{"compound": "rhombohedral Ag4Mg2YLa", "space_group": "R-3m, rhombohedral", "method": "r2SCAN", "spectral width of the hyperbolic regime [eV]": 0.00, "mean imaginary dielectric constant ε₂ due to interband transitions at wavelengths of 800 to 2500 nm": 22}
{"compound": "monoclinic GaZn3Au", "space_group": "P21, monoclinic", "method": "r2SCAN", "spectral width of the hyperbolic regime [eV]": 0.00, "mean imaginary dielectric constant ε₂ due to interband transitions at wavelengths of 800 to 2500 nm": 64}
{"compound": "hexagonal ZnNi4La", "space_group": "P-6m2, hexagonal", "method": "r2SCAN", "spectral width of the hyperbolic regime [eV]": 0.00, "mean imaginary dielectric constant ε₂ due to interband transitions at wavelengths of 800 to 2500 nm": 47}
{"compound": "ScNiRuIn", "space_group": "Pmmm", "method": "r2SCAN", "spectral width of the hyperbolic regime [eV]": 0.00, "mean imaginary dielectric constant ε₂ due to interband transitions at wavelengths of 800 to 2500 nm": 40}
{"compound": "orthorhombic Au6Mg5Ge", "space_group": "Cmmm, orthorhombic", "method": "r2SCAN", "spectral width of the hyperbolic regime [eV]": 0.00, "mean imaginary dielectric constant ε₂ due to interband transitions at wavelengths of 800 to 2500 nm": 66}
{"compound": "Ca2LaYTe4", "space_group": "P2/m", "method": "r²SCAN+rVV10", "spectral width of the hyperbolic regime [eV]": 0.00, "mean imaginary dielectric constant ε₂ due to interband transitions at wavelengths of 800 to 2500 nm": 3.1}
{"compound": "LiSrGa", "space_group": "I4/mmm", "method": "r2SCAN", "spectral width of the hyperbolic regime [eV]": 0.54, "mean imaginary dielectric constant ε₂ due to interband transitions at wavelengths of 800 to 2500 nm": 13}
{"compound": "orthorhombic Zn2Pt2Ta", "space_group": "Cmmm, orthorhombic", "method": "r2SCAN", "spectral width of the hyperbolic regime [eV]": 0.13, "mean imaginary dielectric constant ε₂ due to interband transitions at wavelengths of 800 to 2500 nm": 27}
{"compound": "monoclinic Zn4AuCu", "space_group": "C2/m, monoclinic", "method": "r2SCAN", "spectral width of the hyperbolic regime [eV]": 0.00, "mean imaginary dielectric constant ε₂ due to interband transitions at wavelengths of 800 to 2500 nm": 32}
{"compound": "orthorhombic PdPt2Si", "space_group": "Cmcm, orthorhombic", "method": "r2SCAN", "spectral width of the hyperbolic regime [eV]": 0.00, "mean imaginary dielectric constant ε₂ due to interband transitions at wavelengths of 800 to 2500 nm": 31}
{"compound": "tetragonal Pd6GeBi", "space_group": "P4/mmm, tetragonal", "method": "r2SCAN", "spectral width of the hyperbolic regime [eV]": 0.00, "mean imaginary dielectric constant ε₂ due to interband transitions at wavelengths of 800 to 2500 nm": 33}
{"compound": "LaRhCuAl2", "space_group": "P4/nmm", "method": "r2SCAN", "spectral width of the hyperbolic regime [eV]": 0.00, "mean imaginary dielectric constant ε₂ due to interband transitions at wavelengths of 800 to 2500 nm": 39}
{"compound": "MoNi9Si2", "space_group": "P4/mmm", "method": "r2SCAN", "spectral width of the hyperbolic regime [eV]": 0.00, "mean imaginary dielectric constant ε₂ due to interband transitions at wavelengths of 800 to 2500 nm": 53}
{"compound": "monoclinic Ga2PtCa2", "space_group": "C2/m, monoclinic", "method": "r2SCAN", "spectral width of the hyperbolic regime [eV]": 0.00, "mean imaginary dielectric constant ε₂ due to interband transitions at wavelengths of 800 to 2500 nm": 33}
{"compound": "Pt7InBi2P2", "space_group": "I4/mmm", "method": "r2SCAN", "spectral width of the hyperbolic regime [eV]": 0.00, "mean imaginary dielectric constant ε₂ due to interband transitions at wavelengths of 800 to 2500 nm": 38}
{"compound": "Y2Ni2Ag", "space_group": "Cmmm", "method": "r2SCAN", "spectral width of the hyperbolic regime [eV]": 0.00, "mean imaginary dielectric constant ε₂ due to interband transitions at wavelengths of 800 to 2500 nm": 32}